Simulation summary

[r2SCAN+rVV10] thortveitite-type Y2Si2O7: magnetic moment = 0.0 μB per atom
[HSE06 hybrid DFT] Cu2BeZrTe4 (P-42m): magnetic moment = 0.0 μB per atom
[r2SCAN meta-GGA] titanium nickel germanide (TiNiGe) (Pnma): magnetic moment = 0.0 μB per atom
[vdW-DF-cx] SrGa2Br6 (R3): magnetic moment = 0.0 μB per atom
[r2SCANh] IrZn16Ge8Si8As31 (P1): magnetic moment = 0.0 μB per atom
[r2SCAN meta-GGA] intermetallic ScPt (P6_3/mmc): magnetic moment = 0.0 μB per atom
[r2SCAN meta-GGA] CaHfZr2C2N2 (R3m): magnetic moment = 0.0 μB per atom
[r2SCAN meta-GGA] Mg4Rh6CuAs6 (Im-3m): magnetic moment = 0.0 μB per atom
[r2SCAN meta-GGA] intermetallic NiIrSn2 (P-3m1): magnetic moment = 0.0 μB per atom
[r2SCAN+rVV10] CsLa2AgSe4 (Cmcm): magnetic moment = 0.0 μB per atom
[r2SCAN meta-GGA] intermetallic HfMnRh2 (Fm-3m): magnetic moment = 1.2 μB per atom
[HSE06 hybrid DFT] calcium gallium oxide (CaGa4O7) (C2/c): magnetic moment = 0.0 μB per atom
[r2SCAN meta-GGA] NaCaBiWO6 (R3): magnetic moment = 0.0 μB per atom
[r2SCAN meta-GGA] intermetallic VFe7RuPd (P4mm) (remark: the magnetic order is undecided): magnetic moment = 0.0 μB per atom
[r2SCANh] SrCu2SiSe4 (P2_12_12): magnetic moment = 0.0 μB per atom
[r2SCAN+rVV10] Sr2Mg12Mn4Rh9Pd8 (P-3m1): magnetic moment = 0.0 μB per atom